Simulation summary

ErCuSb2 (P4/nmm) | r²SCAN | imaginary part of the interband dielectric function at 0.5 eV: 21 | imaginary part of the interband dielectric function at 0.75 eV: 19 | imaginary part of the interband dielectric function at 1 eV: 17 | imaginary part of the interband dielectric function at 1.25 eV: 15 | imaginary part of the interband dielectric function at 1.5 eV: 16 | imaginary part of the interband dielectric function at 2 eV: 16
V$_{3}$Cr$_{2}$ (I4/mmm) | r²SCAN | imaginary part of the interband dielectric function at 0.5 eV: 33 | imaginary part of the interband dielectric function at 0.75 eV: 15 | imaginary part of the interband dielectric function at 1 eV: 15 | imaginary part of the interband dielectric function at 1.25 eV: 19 | imaginary part of the interband dielectric function at 1.5 eV: 27 | imaginary part of the interband dielectric function at 2 eV: 29
La$_{2}$Ga$_{3}$Al$_{5}$ (Ibam) | r²SCAN | imaginary part of the interband dielectric function at 3 eV: 21 | imaginary part of the interband dielectric function at 5 eV: 6.7
TiNi$_{12}$Si$_{3}$ (P4/mmm) | r²SCAN | imaginary part of the interband dielectric function at 3 eV: 14 | imaginary part of the interband dielectric function at 5 eV: 8.4
Zr$_{2}$CuAl$_{2}$ (C2/m) | r²SCAN | imaginary part of the interband dielectric function at 0.5 eV: 58 | imaginary part of the interband dielectric function at 0.75 eV: 45 | imaginary part of the interband dielectric function at 1 eV: 38 | imaginary part of the interband dielectric function at 1.25 eV: 29 | imaginary part of the interband dielectric function at 1.5 eV: 21 | imaginary part of the interband dielectric function at 2 eV: 14
CaLaSi$_{3}$ (Cmcm) | r²SCAN | imaginary part of the interband dielectric function at 0.5 eV: 56 | imaginary part of the interband dielectric function at 0.75 eV: 40 | imaginary part of the interband dielectric function at 1 eV: 32 | imaginary part of the interband dielectric function at 1.25 eV: 26 | imaginary part of the interband dielectric function at 1.5 eV: 18 | imaginary part of the interband dielectric function at 2 eV: 11
MgNi$_{10}$P$_{3}$ (Fm-3m) | r²SCAN | imaginary part of the interband dielectric function at 3 eV: 12 | imaginary part of the interband dielectric function at 5 eV: 6.0
CeHf$_{2}$N$_{4}$ (Cmcm) | r²SCAN | imaginary part of the interband dielectric function at 0.5 eV: 0.01 | imaginary part of the interband dielectric function at 0.75 eV: 0.17 | imaginary part of the interband dielectric function at 1 eV: 1.2 | imaginary part of the interband dielectric function at 1.25 eV: 4.7 | imaginary part of the interband dielectric function at 1.5 eV: 7.4 | imaginary part of the interband dielectric function at 2 eV: 14
L12 CuAu$_{3}$ | r²SCAN | imaginary part of the interband dielectric function at 0.5 eV: 117 | imaginary part of the interband dielectric function at 0.75 eV: 26 | imaginary part of the interband dielectric function at 1 eV: 9.7 | imaginary part of the interband dielectric function at 1.25 eV: 4.3 | imaginary part of the interband dielectric function at 1.5 eV: 2.1 | imaginary part of the interband dielectric function at 2 eV: 5.0
Sr$_{3}$Ag$_{4}$Sn$_{4}$ (Immm) | r²SCAN | imaginary part of the interband dielectric function at 0.5 eV: 41 | imaginary part of the interband dielectric function at 0.75 eV: 31 | imaginary part of the interband dielectric function at 1 eV: 17 | imaginary part of the interband dielectric function at 1.25 eV: 12 | imaginary part of the interband dielectric function at 1.5 eV: 8.8 | imaginary part of the interband dielectric function at 2 eV: 11
Y6CuZn5 (Cmmm) | r²SCAN | imaginary part of the interband dielectric function at 0.5 eV: 24 | imaginary part of the interband dielectric function at 0.75 eV: 15 | imaginary part of the interband dielectric function at 1 eV: 15 | imaginary part of the interband dielectric function at 1.25 eV: 16 | imaginary part of the interband dielectric function at 1.5 eV: 17 | imaginary part of the interband dielectric function at 2 eV: 16
LaMg$_{3}$Zn (P2$_{1}$/m) | r²SCAN | imaginary part of the interband dielectric function at 0.5 eV: 105 | imaginary part of the interband dielectric function at 0.75 eV: 72 | imaginary part of the interband dielectric function at 1 eV: 50 | imaginary part of the interband dielectric function at 1.25 eV: 35 | imaginary part of the interband dielectric function at 1.5 eV: 29 | imaginary part of the interband dielectric function at 2 eV: 20